{"formula": "Zr₄VN₄", "sg": "I4/m, No. 87", "case": "(110) surface plane, film thickness 9.8 Å", "xc": "rev-vdW-DF2", "work function Φ [eV]": 3.1}
{"formula": "Nb₂Co₃Zn₂", "sg": "R3̄m, No. 166", "case": "(112̄0) surface plane, film thickness 10.5 Å", "xc": "PBEsol", "magnetic moment [μ_B/atom]": 0.1}
{"formula": "LaCoNi", "sg": "P6̄m2, No. 187", "case": "Zn substituting for Co (ZnCo), sublattice concentration 1/8", "xc": "MACE-MPA-0 (machine-learned potential)", "ΔE_sub [eV]": -0.6}
{"formula": "In₄AlPSb₄", "sg": "Imm2, No. 44", "case": "(010) surface plane, film thickness 11.2 Å", "xc": "r2SCAN", "surface energy [J/m²]": 0.5}